DFT results

one Sn adatom at the A step of Rh(111), the step with a square microfacet was studied in r2SCAN+rVV10 (remark: this method missed its lab check on barriers; the slab's magnetism may be an artefact), where its activation energy for adatom hopping on the upper terrace equals 0.130 eV, its Ed for hopping along the lower side of the step edge equals 0.457 eV, its interlayer hopping barrier Ea, upper step edge → lower terrace equals 0.453 eV, its ES barrier for descent by hopping, E_saddle(step) − E_saddle(terrace) equals 0.431 eV, its Eex for descent of the step (from the upper edge) equals 0.712 eV and its step-edge (Ehrlich–Schwoebel) barrier for interlayer exchange, descent saddle minus terrace saddle equals 0.690 eV. one Ru adatom at the A step of Pd(111), the step with a square microfacet was studied in RPBE (remark: the same calculation in r2SCAN+rVV10 missed its lab check on barriers; the adatom is metastable, as it's lower once it enters or rearranges the surface; the slab's magnetism may be an artefact), where its activation energy for adatom hopping on the upper terrace equals 0.085 eV, its Ed for hopping along the lower side of the step edge equals 0.568 eV, its interlayer hopping barrier Ea, upper step edge → lower terrace equals 0.648 eV, its ES barrier for descent by hopping, E_saddle(step) − E_saddle(terrace) equals 0.640 eV, its Eex for descent of the step (from the upper edge) equals 0.011 eV and its step-edge (Ehrlich–Schwoebel) barrier for interlayer exchange, descent saddle minus terrace saddle equals 0.003 eV.